{"compound": "SnGe6Se3Te4", "space_group": "#160", "method": "rev-vdW-DF2", "remark": "doubtful: the gap is so narrow that the bands may be inverted", "electron effective mass [m_e]": 0.36}
{"compound": "In2AlSb2As", "space_group": "#156", "method": "r2SCAN meta-GGA", "density [g/cm³]": 5.134, "average nearest-neighbor distance [Å]": 2.657, "a-axis lattice constant [Å]": 4.444, "lattice constant c [Å]": 21.75, "average nearest-neighbor distance at the 4-coordinate Sb site [Å]": 2.754}
{"compound": "NiPtAl2", "space_group": "P4/mmm", "system": "+1.5% shear strain between [100] and [001]", "method": "HSE06 hybrid DFT", "calculated VBM–CBM gap [eV]": 0.00}
{"compound": "Fe6GaCd", "space_group": "#123", "system": "lattice parameters set to Fe6GaIn values", "method": "optB86b-vdW", "net magnetic moment μ [μ_B/atom]": 1.81}
{"compound": "Hf3Nb2Pt", "space_group": "Cmmm", "method": "DFT (PBEsol)", "N(E) within ~0.2 eV of EF [states/eV per atom]": 1.146}
{"compound": "ordered In0.5Al0.5P0.5As0.5", "space_group": "#156", "method": "DFT (PBEsol)", "orientationally averaged effective hole mass (harmonic average) [m_e]": 0.226, "Hill shear modulus [GPa]": 34.19, "VRH Young's modulus [GPa]": 88.08, "C11 [GPa]": 119.1, "C12 [GPa]": 49.72}
{"compound": "Sn2HfS4Se2", "space_group": "#12", "method": "rVV10", "E_form [eV atom⁻¹]": -0.74}
{"compound": "Cs2FeF6", "space_group": "#164", "system": "↑↓↑↓ spin stacking of (10-10) planes", "method": "DFT-LDA", "calculated VBM–CBM gap [eV]": 0.00}